Computed values

Task: estimate the DFT (r2SCAN) result for Pd4P (Pm).
Answer: formation energy -0.4 eV/atom

Q: What does r²SCAN+U give for usovite-type Ba2CaCoFe2F14?
A: The shear modulus is 30 GPa and the Young's modulus is 79 GPa.

Q: What does DFT (r2SCAN) give for MgZn2-type W2Ni3Si (remark: the magnetic order is undecided)?
A: The largest atomic moment is 0.46 μB, the magnetisation is 0.25 T, the size of the spin polarisation at Fermi level is 14 % and the lead of parallel spins over the best other order is 0.0 meV per magnetic atom.

Q: What does r²SCAN+U give for Rb13Fe17O32 (P1)?
A: The net magnetic moment is 0.1 μB/atom.

Q: What does DFT (r2SCAN) give for Ca3NbO5 (P2_1/c)?
A: The largest atomic moment is 0.40 μB and the magnetisation is 0.10 T.

Q: What does r²SCAN+rVV10 give for NbCuAu3As3 (Cm)?
A: The density is 11.32 g/cm³, the energy above competing phases is 50 meV/atom, the cohesive energy is 4.15 eV/atom and the states at Fermi level is 0.18 per eV per atom.

Task: estimate the DFT (r2SCAN) result for Ca3Ga3As4 (P2_1/m).
Answer: volume 24 Å³/atom

Q: What does DFT (r2SCAN) give for ZrWB4 (P6/mmm)?
A: The density is 9.36 g/cm³, the energy above competing phases is 151 meV/atom, the cohesive energy is 6.97 eV/atom and the states at Fermi level is 0.35 per eV per atom.

Q: What does r²SCAN+U give for TiVO4 (C2/m)?
A: The largest atomic moment is 0.79 μB, the magnetisation is 0.00 T and the lead of parallel spins over the best other order is -1 meV per magnetic atom.

Q: What does DFT (r2SCAN) give for LaYH4 (R-3m)?
A: The volume is 13 Å³/atom.

Q: What does DFT (r2SCAN) give for Sr3Al2P4 (C2/c)?
A: The volume is 25 Å³/atom.

Q: What does r²SCAN+rVV10 give for CoTi2Te5 (Cmcm)?
A: The density is 6.06 g/cm³, the energy above competing phases is 64 meV/atom, the cohesive energy is 4.01 eV/atom and the states at Fermi level is 0.27 per eV per atom.

Q: What does DFT (r2SCAN) give for Mn2W2O9 (C2/c)?
A: The largest atomic moment is 3.12 μB, the magnetisation is 0.00 T and the lead of parallel spins over the best other order is -66 meV per magnetic atom.

Q: What does DFT (r2SCAN) give for Ba2HfIrO6 (R-3m)?
A: The calculated band gap is 0.2 eV.

Task: estimate the DFT (r2SCAN) result for B2N2Se (P2).
Answer: volume 18 Å³/atom

Task: estimate the DFT (PBEsol) result for the (011) MnFe2B surface (Pnma).
Answer: surface energy 3.3 J/m2

Q: What does r²SCANh give for BaInGaO4 (I-4)?
A: The calculated least direct gap is 3.70 eV, the calculated band gap with spin-orbit coupling is 3.70 eV, the density is 5.30 g/cm³ and the energy above competing phases is 165 meV/atom.

Task: estimate the DFT (r2SCAN) result for Y3ScSi3 (Pnma).
Answer: density 4.19 g/cm³, energy above competing phases 14 meV/atom, cohesive energy 5.18 eV/atom and states at Fermi level 0.62 per eV per atom

Q: What does DFT (r2SCAN) give for CaMnTiN3 (Cmcm)?
A: The volume is 12 Å³/atom.

Q: What does r²SCAN+rVV10 give for FeBSe3 (P-1)?
A: The largest atomic moment is 3.05 μB, the magnetisation is 0.00 T and the lead of parallel spins over the best other order is -263 meV per magnetic atom.

Task: estimate the DFT (r2SCAN) result for the (11-22) surface of LuScVFe3 (P63mc).
Answer: surface energy 1.9 J/m2

Task: estimate the r²SCANh result for Li2Cr2B4O9(OH)3 (P1).
Answer: volume 7 Å³/atom

Task: estimate the r²SCAN+rVV10 result for RbAgSnBi2 (P-3m1).
Answer: density 7.01 g/cm³, energy above competing phases 32 meV/atom, cohesive energy 2.71 eV/atom and states at Fermi level 0.13 per eV per atom

Task: estimate the r²SCANh result for Ba3Sm4O9 (C2/m).
Answer: formation energy -3.3 eV/atom

Q: What does r²SCAN+DMFT at 600 K give for MnFeN2 (I-42d) (double counting: following, bands: r2scan, kelvin: 600)?
A: The magnetic ions' share of the states at the poorer edge of the gap by DMFT, taken as 0 if there is no gap or a wide band sets it is 0.00 %.

Q: What does r²SCAN+rVV10 give for BiRhRuO6 (Pmn2_1)?
A: The net magnetic moment is 0.1 μB/atom.

Q: What does DFT (PBEsol) give for Hf4VC3As2 (P-3m1)?
A: The bulk modulus is 197 GPa.

Q: What does hybrid DFT (HSE06) give for Cu8Cr4Ge7O24 (P2/m)?
A: The formation energy is -1.5 eV/atom.

Task: estimate the DFT (r2SCAN) result for perovskite-type RbNbO3 (Amm2).
Answer: shear modulus 41 GPa and Young's modulus 108 GPa

Q: What does DFT (r2SCAN) give for Ni2SbTe (P-6m2)?
A: The net magnetic moment is 0.0 μB/atom.

Task: estimate the DFT (r2SCAN) result for Mn2Tl3As2 (I4/mmm).
Answer: volume 24 Å³/atom

Task: estimate the DFT (r2SCAN) result for BeGa2O4 (Fd-3m).
Answer: net magnetic moment 0.0 μB/atom